compound; case; theory; remark; result
Al_i in amorphous NbN; initially placed in the largest voids and relaxed, averaged over sites; r2SCAN; "this method missed its lab check; a learned potential made the glass; an estimate, as the glass settled further at some sites; the glass settled further at some sites; single hops understate the barrier to diffusion"; solution energy at the saddle point of the lowest-barrier hop, relative to bulk Al 1.59 eV
W_i in amorphous W50Si20N30; initially placed in the largest voids and relaxed, averaged over sites; r2SCAN; "this method missed its lab check; a learned potential made the glass; an estimate, as the glass settled further at some sites; other atoms move most in some hops; single hops understate the barrier to diffusion"; solution energy at the saddle point of the lowest-barrier hop, relative to bulk W 2.47 eV
Mg_i in amorphous Ru72B28; initially placed in the largest voids and relaxed, averaged over sites; r2SCAN; "not checked against measurements; a learned potential made the glass; other atoms move most in some hops"; solution energy at the saddle point of the lowest-barrier hop, relative to bulk Mg 2.76 eV
P_i in amorphous W2C; initially placed in the largest voids and relaxed, averaged over sites; PBEsol on r2SCAN geometries; "the same calculation in r2SCAN missed its lab check; a learned potential made the glass; an estimate, as the glass settled further at some sites; the glass settled further at some sites; single hops understate the barrier to diffusion"; solution energy at the saddle point of the lowest-barrier hop, relative to bulk P 1.53 eV
an extra Pd atom in amorphous Ru80P20; relaxed from the largest voids, mean over sites; RPBE on r2SCAN geometries; "not checked against measurements; a learned potential made the glass; some hops don't start from their lowest state"; solution energy at the saddle point of the lowest-barrier hop, relative to bulk Pd 1.94 eV
Bi_i in amorphous TaN; initially placed in the largest voids and relaxed, averaged over sites; RPBE on r2SCAN geometries; "the same calculation in r2SCAN missed its lab check; a learned potential made the glass; other atoms move most in some hops; an estimate, as the glass settled further at some sites; single hops understate the barrier to diffusion"; solution energy at the saddle point of the lowest-barrier hop, relative to bulk Bi 5.36 eV